Computed values

Ir₅Sc₆Mg (C2/m)
functional: DFT-r2SCAN
electronic density of states near the Fermi level (within about 0.4 eV): 0.338 states/eV per atom

Rb₂TeCl₆(101) (I4/m), 5.9 Å slab
functional: DFT-HSE06
IP: 6.71 eV

Pd₄PtRh, (001) slab, about 13 Å thick, orientation given in the ordered crystal's axes, with nickel in place of the outermost palladium
functional: DFT-HSE06
theoretical bandgap: 0.00 eV

Cu₂MgSiS₃Se (Cm), O substitutional on S (site 1 of 2), sublattice concentration 1/15
functional: r2SCAN+D4
remark: doubtful: it includes the strain energy of another functional's geometry
substitutional energy: -1.68 eV

ScY₄As₅(001) (I4/m), 8.5 Å slab
functional: DFT-r2SCAN
average distance from each atom to its closest neighbor: 2.810 Å
distance between the top and bottom atomic planes of the slab: 5.888 Å
shortest interatomic distance: 2.681 Å

BiAgLa₂ (P4/mmm), Cu substitutional on Ag, sublattice concentration 1/8
functional: DFT-HSE06
remark: doubtful: it includes the strain energy of another functional's geometry
substitutional energy: 0.42 eV

Zn₂MgTe₃ (I4̄m2), neutral Te vacancy (next to 4 Zn), 30-atom cell, chemical potentials of the pure elements
functional: r2SCAN+D3(BJ)-ATM
E_f: 3.51 eV

Mo₂WNb (Fm3̄m), neutral Nb vacancy, 32-site supercell
functional: r2SCAN+SOC
electronic density of states near the Fermi level (within about 0.4 eV): 0.606 states/eV per atom

CuPt₂(001) (I4/mmm), 22.3 Å slab
functional: DFT-HSE06
electronic density of states near the Fermi level (within about 0.2 eV): 0.740 states/eV per atom

Ca2BiS (R-3m)
functional: PET-OMat-S (machine-learned potential)
frequency of the lowest Γ-point optical mode (negative values denote imaginary frequencies): 87.89 cm-1

Ga₃Rh₂Ru (P4/mmm), neutral Ga vacancy (14-fold site), 24-site supercell
functional: r2SCAN+rVV10
electronic density of states near the Fermi level (within about 0.4 eV): 0.471 states/eV per atom

Mo2RhNi (Pmmm)
functional: DFT-PBEsol
mean atomic volume: 13.5 Å3/atom

CdCaI₄ (C2/m), nanosheet, 1 monolayer
functional: TASK
EA: 3.38 eV

HfPd4Au4 (I4/mmm)
functional: PET-MAD-S 1.6 (machine-learned potential)
polycrystalline shear modulus in the Voigt-Reuss-Hill approximation: 46.05 GPa
E_Hill: 124.2 GPa
single-crystal elastic constant C11: 191.5 GPa
single-crystal elastic constant C12: 95.46 GPa
single-crystal elastic constant C13: 116.7 GPa
single-crystal elastic constant C33: 185.9 GPa

AlGa₃P₃As (Pmm2), neutral As vacancy, 32-atom cell, chemical potentials of the pure elements
functional: SCAN
remark: doubtful: it includes the strain energy of another functional's geometry
E_f: 3.66 eV

InHf₂N(112̄0) (R3m), 4.8 Å slab
functional: DFT-HSE06
theoretical bandgap: 0.00 eV

Cu₄Pd₈La (C2/m)
functional: rev-vdW-DF2
electronic density of states near the Fermi level (within about 0.4 eV): 0.779 states/eV per atom

W₂Ca₂N₅ (C2/m)
functional: DFT-PBEsol
bulk modulus B: 133 GPa

Ba2Se3 (I41md), (110) surface, 6.4 Å film
functional: DFT-HSE06
EA: 2.56 eV

MnSeTe (P3m1), nanosheet, 1 monolayer
functional: r2SCAN+rVV10
theoretical bandgap: 0.00 eV

Ti₂HfSi₂(101) (P4/mbm), 10.5 Å slab
functional: DFT-PBEsol
workfunction: 3.76 eV

Y₄CSn₂ (I4/mmm), Ga substitutional on Sn, sublattice concentration 1/10
functional: DFT (LDA)
remark: doubtful: it includes the strain energy of another functional's geometry
substitutional energy: 1.13 eV

GaAuZr₄ (P4/mcc)
functional: r2SCAN+SOC
electronic density of states near the Fermi level (within about 0.4 eV): 1.081 states/eV per atom

PdPt₄MnAs (P4/mmm), neutral Pd vacancy, 28-site supercell
functional: DFT-r2SCAN
electronic density of states near the Fermi level (within about 0.4 eV): 0.364 states/eV per atom
near-EF spin polarization: 21.79 %
total magnetization of the cell: 18.52 Bohr magnetons
max. atomic spin moment ms: 4.277 Bohr magnetons

YNiP2 (I-4m2), (100) surface, 7.5 Å film
functional: DFT-HSE06
electronic density of states near the Fermi level (within about 0.2 eV): 0.400 states/eV per atom

RhScLiSb (F4̄3m), Pd substitutional on Rh, sublattice concentration 1/8
functional: DFT-r2SCAN
remark: doubtful
substitutional energy: 1.16 eV

W₃Ta₂S₈Se₂ (Cm), nanosheet, 2 layers thick
functional: DFT (LDA)
workfunction: 5.73 eV

Al₃FeSi₂ (I4cm), Mn substitutional on Fe, sublattice concentration 1/4
functional: optB88-vdW
electronic density of states near the Fermi level (within about 0.4 eV): 0.265 states/eV per atom

Ni₈Sb(101) (I4/mmm), 12.9 Å slab
functional: HSE12s
remark: doubtful
workfunction: 4.07 eV

WNb₂(001) (I4/mmm), 14.6 Å slab
functional: DFT-r2SCAN
theoretical bandgap: 0.00 eV

MoTe2 (P63mc), sheet, 3 layers
functional: rVV10
remark: doubtful
IP: 4.86 eV
observed: MoTe2 (P63/mmc): ionisation energy 4.9 eV ((0001) face, photoemission)

CuV2F12, sheet
functional: DFT-HSE06
unit-cell parameter a: 5.290 Å
lattice constant b: 5.265 Å
vertical distance between the top and bottom atoms: 7.078 Å